Simulation summary

HSE gives CuSrF4 [I4/mcm] a calculated bandgap of 5.26 eV. HSE gives Ni2GeO6 [C2/m] a calculated bandgap of 2.73 eV. Experimentally, ZrO2 (tetragonal, P42/nmc) at ambient pressure has a band gap of 5.8 eV. HSE predicts that zirconium oxide (ZrO2) [P4_2/nmc] (10 GPa) has a calculated bandgap of 5.72 eV. r²SCAN gives AuNiS2 [R-3m] a calculated bandgap of 0.00 eV. rMS-RPBEl gives YCo4Ga [F-43m] (-1% uniaxial strain along [001]) a calculated bandgap of 0.00 eV. DFT-LDA gives BiAs3S2Te4 [R3m] (in the unit cell of BiSb3S2Te4) a calculated bandgap of 0.15 eV. r2SCAN+rVV10 predicts that GeVTe3 [R-3] (in the unit cell of GeCrTe3) has a calculated bandgap of 0.00 eV. HSEsol gives Al3PAs2 [P6_3mc] (in the unit cell of Ga3PAs2) a calculated bandgap of 2.27 eV. r2SCAN+rVV10 predicts that Cu2CdSnS2Se2 [C2] (-0.75% biaxial strain in the (001) plane) (remark: doubtful: the gap is so narrow that the bands may be crossed or inverted) has a calculated bandgap of 0.14 eV. r2SCAN-L predicts that KHS [Cmcm] has a calculated bandgap of 3.55 eV. DD-r2SCANH gives BiLiS2 [R-3m] (ε_biax = -1.5% in the (0001) plane) a calculated bandgap of 2.31 eV. MN12-SX gives Cs3Au2I [Immm] (-3% uniaxial strain along [001], other dimensions held) a calculated bandgap of 2.82 eV. GGA-PBEsol gives CaSr3H8 [I4/mmm] a calculated bandgap of 0.25 eV. HLE17 predicts that PdNO2Br6 [Cmmm] (1.5 GPa) has a calculated bandgap of 0.00 eV. PBEsol+D3(BJ) predicts that Zn4MgS3Se2 [R3m] (+1.2% uniaxial deformation along [1-100]) has a calculated bandgap of 1.68 eV. HSE predicts that BaAu2SiSe2Te2 [C2] (on the lattice of BaAg2SiSe2Te2) has a calculated bandgap of 0.91 eV. DFT-LDA predicts that Ba2LaTaO6 [R-3] (-3% biaxial strain in the (0001) plane) has a calculated bandgap of 3.53 eV. HSE gives NiC2N2SeS [Cm] (-1.5% uniaxial deformation along [010]) a calculated bandgap of 2.23 eV. HSE gives SrFeCoSi2 [I-4m2] (+1.5% biaxial strain in the (001) plane) a calculated bandgap of 0.00 eV. DD-r2SCANH gives AlInSc2N4 [R-3m] (ε_biax = -1.5% in the (0001) plane) a calculated bandgap of 2.59 eV. HSEsol predicts that PtTi3Hf2 [R-3m] has a calculated bandgap of 0.00 eV. M06-SX gives MnRb2I4 [I4/mmm] (ε_biax = -2.25% in the (001) plane) a calculated bandgap of 3.92 eV. AM05 predicts that Al3PAsSb [P3m1] (ε_biax = +2.4% in the (11-20) plane) has a calculated bandgap of 0.29 eV. Experimentally, unstrained InGaZnO4 (phase not stated) has a band gap of 3.4 eV. HSE gives indium gallium zinc oxide (InGaZnO4) [R3m] (ε_biax = -2% in the (0001) plane) a calculated bandgap of 2.98 eV.